Computed values

Within r²SCAN+rVV10, amorphous Ge20Se50Te30 (remark: a learned potential made the glass) is found to have an average Z*(Ge) of 2.45 e, an average Z*(Se) of -1.20 e and an average Z*(Te) of 0.34 e.

a-Bi0.69Al0.21Si0.1O1.55 was studied in r²SCAN+rVV10 (remark: a learned potential made the glass), where its average Z*(Al) equals 2.90 e, its average Z*(Bi) equals 3.89 e, its average Z*(O) equals -2.35 e and its average Z*(Si) equals 3.42 e.

Within r²SCAN+rVV10, a-Zr0.77Al0.12Ti0.11O1.94 (remark: a learned potential made the glass) is found to have an average Z*(Al) of 3.12 e, an average Z*(O) of -2.51 e, an average Z*(Ti) of 4.72 e and an average Z*(Zr) of 5.18 e.

amorphous Si51La34B15 oxide was studied in r²SCAN+rVV10 (remark: a learned potential made the glass), where its average Z*(B) equals 2.21 e, its average Z*(La) equals 4.00 e, its average Z*(O) equals -1.92 e and its average Z*(Si) equals 3.26 e.

a-Si0.45Al0.32P0.23O1.955 was studied in r²SCAN+rVV10 (remark: a learned potential made the glass), where its average Z*(Al) equals 2.73 e, its average Z*(O) equals -1.59 e, its average Z*(P) equals 3.54 e and its average Z*(Si) equals 3.19 e.

Within r²SCAN+rVV10, a-Zr0.56Hf0.23La0.13Si0.08O1.935 (remark: a learned potential made the glass) is found to have an average Z*(Hf) of 4.93 e, an average Z*(La) of 4.35 e, an average Z*(O) of -2.49 e, an average Z*(Si) of 3.49 e and an average Z*(Zr) of 5.08 e.

Within r²SCAN+rVV10, amorphous Si75Mg25 oxide (remark: a learned potential made the glass) is found to have an average Z*(Mg) of 2.01 e, an average Z*(O) of -1.65 e and an average Z*(Si) of 3.18 e.

a-As0.13Te0.15Se0.41S0.31 was studied in r²SCAN+rVV10 (remark: a learned potential made the glass), where its average Z*(As) equals 1.83 e, its average Z*(S) equals -0.74 e, its average Z*(Se) equals -0.40 e and its average Z*(Te) equals 1.05 e.